TlHgF3 in Pm-3m, #221 was studied in HSE06 hybrid DFT, where its computed minimum direct band gap equals 5.17 eV. Within r²SCAN+U, V3Mo2O6 in C2/m, #12 is found to have a net magnetization of 0.27 μB/atom. Within r2SCAN meta-GGA, Y2Pt3Al2 in Pbam is found to have a net magnetization of 0.00 μB/atom. Within DFT (PBE), Eu2AsBr in R-3m, #166 is found to have a net magnetization of 3.50 μB/atom. Within r²SCAN+rVV10, InSiI5 in P-1, #2 is found to have a crystallographic density Dx of 4.31 g/cm3, a decomposition energy (negative if stable) of 65 meV atom⁻¹ and an E_coh per atom of 2.54 eV/atom. CaAlNb2O6 in Imm2, #44 was studied in r2SCAN meta-GGA, where its crystallographic density Dx equals 5.05 g/cm3, its decomposition energy (negative if stable) equals 93 meV atom⁻¹ and its E_coh per atom equals 6.53 eV/atom. TiTcO4 in I41md, #109 (bands: r2scan, kelvin: 600) was studied in r²SCAN+DMFT on the frontier bands at 600 K, where its instantaneous local moment √⟨m_z²⟩ from DMFT for the frontier bands equals 2.93 μB. VMoB4 in R-3m, #166 was studied in r2SCAN meta-GGA, where its net magnetization equals 0.00 μB/atom. CsPb2Br5 in P4/mbm was studied in r²SCAN+rVV10, where its net magnetization equals 0.00 μB/atom. Within r2SCAN meta-GGA, CuNiF6 in P-1, #2 (remark: the magnetic order is undecided) is found to have a largest site-resolved magnetic moment of 1.05 μB, a magnetization of 0.13 T, an absolute DOS spin polarization at EF of 100 % and an energetic preference for ferromagnetism over the lowest-lying alternative ordering of -99.8 meV per magnetic atom. Within the RPA on formation and cohesion (on PBEsol's orbitals), LaPd2Si2 in I4/mmm is found to have an energy of formation from the elements within the RPA of -0.93 eV/atom. Within PBE force theorem, Fe8C in I4/mmm (transition: Curie) is found to have a force-theorem Weiss temperature of 1745 K, a magnon bandwidth from the magnetic force theorem of 728 meV and a Dsw (magnetic force theorem) of 401 meV Å². Within DFT (PBE), TmNiSi in Pnma, #62 is found to have a shear elastic modulus of 67.3 GPa and a Young's modulus E of 170 GPa. LiSr2CoN2 in P42/mnm, #136 was studied in r2SCAN meta-GGA, where its crystallographic density Dx equals 4.21 g/cm3, its decomposition energy (negative if stable) equals -43 meV atom⁻¹ and its E_coh per atom equals 3.90 eV/atom. Within r²SCAN+rVV10, K35F39 in P2/m is found to have a shear elastic modulus of 9 GPa and a Young's modulus E of 24 GPa. CaMnTe2 in P3m1, #156 was studied in r2SCAN meta-GGA, where its net magnetization equals 0.00 μB/atom.